PET-OMAD-S (machine-learned potential) run on La₂Rh₄AlGe₃ (P4̄m2), neutral germanium vacancy (4-fold site), 30-atom cell, from the pure elements finished: defect formation energy = 1.69 eV